compound & symmetry & case & method & remark & result \\
\hline
amorphous Al$_{2}$O$_{3}$/amorphous InGaZnO$_{4}$ heterostructure & - & Ga atom (bonded to 3 O at 1.79 to 1.83 Å and 1 F at 1.93 Å; bonded to the added F; 0.6 Å into the amorphous InGaZnO4 from the interface) at an O vacancy with added 2 F (charge 0; 2.4 Å into the amorphous Al2O3 from the interface) in a stack & HSE06 ΔSCF & atoms' shifts narrowly missed their lab check; one small model of the interface & Ga 2p BE shift vs. the same atom without the defect 0.49 eV \\
amorphous indium-gallium oxide (1:5 In:Ga) & - & metal with a share of the trapped electrons at an O vacancy (charge 0) & HSE06 ΔSCF on r2SCAN geometries & not checked against measurements; a learned potential made the glass; some sites include a lasting rearrangement of the glass & average Ga 2p chemical shift at 50 gallium sites from the mean gallium binding energy in the defect-free film -0.48 eV; Ga 2p XPS binding-energy shift from the element's average in the defect-free film (lowest of 50 sites occupied by Ga) -1.45 eV; E$_{b}$(Ga 2p, highest of 50 Ga sites) − E$_{b}$(Ga 2p, defect-free film mean) 0.04 eV; site-to-site variation (1σ) in the Ga 2p core-level shift across the 50 sites where the atom in question is Ga 0.32 eV; site-averaged Ga 2p CLS in 3-fold oxygen coordination (40 sites, site BE minus mean Ga BE in the defect-free film) -0.49 eV; site-averaged Ga 2p CLS in 4-fold oxygen coordination (10 sites, site BE minus mean Ga BE in the defect-free film) -0.43 eV \\
amorphous In-Ga-Zn oxide (In:Ga:Zn = 1:1:2) & - & Ga atom (with a share of the trapped electrons; neighbours O at 1.84, 1.98 and 1.98 Å; nearest metal Ga at 2.48 Å; 1.42 Å from the defect) at an O vacancy with one H 2.1 Å away (charge -1; as H on metal; the missing O was bonded to 2 Ga and 1 Zn; the metals nearest to the vacant site are Ga at 1.4 Å, Ga at 1.4 Å, Zn at 2.1 Å, In at 3.1 Å and Zn at 3.1 Å) & HSE06 ΔSCF on r2SCAN geometries & not checked against measurements; a learned potential made the glass; metals trap two of the electrons, and in HSE06 such forms are almost never as stable as charge +1; without the cell's charged background, about 0.2 eV higher per unit of positive charge & ΔBE(Ga 2p) relative to the Ga mean in the defect-free film -0.25 eV \\
pseudomorphic Al$_{0.25}$Ga$_{0.75}$As/GaAs(001) & - & Ga atom (bonded to 1 Ga at 2.37 Å and 3 As at 2.48 to 2.50 Å; bonded to the added Ga; 6.3 Å into the Al0.25Ga0.75As from the interface) at Ga on As's site (charge -2; 5.0 Å into the Al0.25Ga0.75As from the interface) in a stack & PBEsol ΔSCF on HSE06 geometries & atoms' shifts narrowly missed their lab check; one small model of the interface; the alloy is an ordered stand-in & Ga 2p BE shift vs. the same atom without the defect -1.06 eV; initial-state part of the defect-induced Ga 2p BE shift (same atom, with vs. without the defect) -1.00 eV; final-state (screening) contribution to the Ga 2p binding energy shift relative to the same atom in the defect-free structure -0.06 eV \\
beta-Ga$_{2}$O$_{3}$ & - & (Ca$_{Ga}$ + V$_{O}$) complex, charge -1, on the O site with 3 Ga at 1.84 to 1.94 Å and the Ga site with 6 O at 1.94 to 2.07 Å, atom: Ga with 3 O at 1.87 to 1.91 Å and 1 Ga at 2.53 Å, 1.6 Å from the defect & HSE06 ΔSCF on r2SCAN geometries & such values missed their lab check, which had only other elements & Ga 2p binding energy shift with respect to the corresponding site in the pristine bulk -0.60 eV; Ga 2p BE shift referenced to the mean over Ga sites in the pristine host -0.55 eV \\
amorphous indium-gallium oxide (2:1 In:Ga) & - & Ga atom (neighbours O at 1.91, 1.92, 1.94 and 2.08 Å; H at 1.65 Å; nearest metal In at 3.15 Å; 1.65 Å from the defect) at an O vacancy holding one H (charge -1; as H on metal; the missing O was bonded to 1 In and 2 Ga; nearest metals Ga at 1.8 Å, Ga at 2.0 Å, In at 2.4 Å, Ga at 2.8 Å and In at 3.1 Å) & LAK ΔSCF on r2SCAN geometries & not checked against measurements; a learned potential made the glass; it may ionize in a larger cell; metals trap two of the electrons, and in HSE06 such forms are almost never as stable as charge +1; without the cell's charged background, about 0.2 eV higher per unit of positive charge & ΔBE(Ga 2p) relative to the Ga mean in the defect-free film -0.25 eV \\
monoclinic ZrO$_{2}$ & - & (F$_{O}$ + Ga$_{Zr}$) complex, charge -2, on the O site with 3 Zr at 2.05 to 2.16 Å, atom: Ga with 5 O at 2.05 to 2.62 Å and 1 F at 2.34 Å, part of the defect & HSE06 ΔSCF on r2SCAN geometries & such values missed their lab check, which had only other elements & Ga 2p core-level shift with respect to Ga_Zr in the -1 charge state -2.39 eV \\
amorphous SiO$_{2}$/amorphous InGaZnO$_{4}$ heterostructure & - & Ga atom (bonded to 4 O at 1.81 to 2.05 Å and 1 Cl at 2.39 Å; bonded to the added Cl; 2.4 Å into the amorphous InGaZnO4 from the interface) at an O vacancy with added Cl (charge +1; 3.3 Å into the amorphous InGaZnO4 from the interface) in a stack & HSE06 ΔSCF & atoms' shifts narrowly missed their lab check; one small model of the interface; includes a wider rearrangement of the stack & Ga 2p BE shift vs. the same atom without the defect 0.61 eV \\
amorphous InGaZnO_x (In/Ga/Zn molar ratio 3/1/1) & - & Ga atom (neighbours O at 1.88, 1.93, 1.95, 1.95 and 1.98 Å; nearest metal Zn at 2.90 Å; 2.38 Å from the defect) at interstitial H (charge +1; as a hydroxyl; nearest metals Ga at 2.4 Å, In at 2.6 Å, Ga at 2.6 Å, In at 2.9 Å and In at 2.9 Å) & r2SCAN ΔSCF & not checked against measurements; a learned potential made the glass; without the cell's charged background, about 0.2 eV higher per unit of positive charge & ΔBE(Ga 2p) relative to the Ga mean in the defect-free film 0.05 eV \\
wurtzite GaN & P63mc & Cd on Ga's site next to a vacancy of N, charge +2, atom: Ga with 3 N at 1.87 to 1.88 Å, 2.3 Å from the defect & HSE06 ΔSCF on r2SCAN geometries & such values missed their lab check, which had only other elements & Ga 2p BE shift vs. pristine crystal 1.77 eV \\
amorphous In-Ga-Zn oxide (In:Ga:Zn = 2:3:1) & - & Ga atom (neighbours O at 1.81, 1.81, 1.84 and 1.86 Å; nearest metal Ga at 3.16 Å), defect-free, quenched sample 6 & r2SCAN ΔSCF & not checked against measurements; a learned potential made the glass & ΔBE(Ga 2p) relative to the Ga mean in the defect-free film 0.15 eV \\
low-density amorphous InGaZnO$_{4}$ (5.53 g/cm³) & - & metal atom (of those within 4 Å) whose 1s level changes most at interstitial H (charge +1) & r2SCAN ΔSCF & not checked against measurements; a learned potential made the glass; without the cell's charged background, about 0.2 eV higher per unit of positive charge; some sites include a lasting rearrangement of the glass & average Ga 2p chemical shift at 12 gallium sites from the mean gallium binding energy in the defect-free film 0.24 eV; Ga 2p XPS binding-energy shift from the element's average in the defect-free film (lowest of 12 sites occupied by Ga) -0.13 eV; E$_{b}$(Ga 2p, highest of 12 Ga sites) − E$_{b}$(Ga 2p, defect-free film mean) 0.72 eV; site-averaged Ga 2p CLS in 4-fold oxygen coordination (9 sites, site BE minus mean Ga BE in the defect-free film) 0.29 eV; site-averaged Ga 2p CLS in 5-fold oxygen coordination (3 sites, site BE minus mean Ga BE in the defect-free film) 0.09 eV; average In 3d chemical shift at 12 indium sites from the mean indium binding energy in the defect-free film 0.25 eV \\
amorphous gallium-zinc oxide (1:5 Ga:Zn) & - & Ga atom (with a share of the trapped electrons; neighbours O at 1.91, 1.97 and 1.97 Å; nearest metal Zn at 2.44 Å; 1.59 Å from the defect) at an O vacancy (charge 0; the missing O was bonded to 1 Ga and 3 Zn; nearest metals Ga at 1.6 Å, Zn at 1.7 Å, Zn at 2.6 Å, Zn at 2.8 Å and Ga at 3.2 Å) & r2SCAN ΔSCF & not checked against measurements; a learned potential made the glass & ΔBE(Ga 2p) relative to the Ga mean in the defect-free film -0.34 eV \\